First-principles data

substitutional Cl on the Ni sublattice at the Σ5 (310)/[001] STGB in fluorite NiSi₂, substitutional at the most open Ni site, one solute per 0.92 nm² / r2SCAN meta-GGA (remark: not checked against measurements; the solute relaxes over 1 Å off that site) / bulk-to-segregation-site energy difference for the solute, substitutional in bulk NiSi₂ as reference (negative = exothermic segregation) -3.21 eV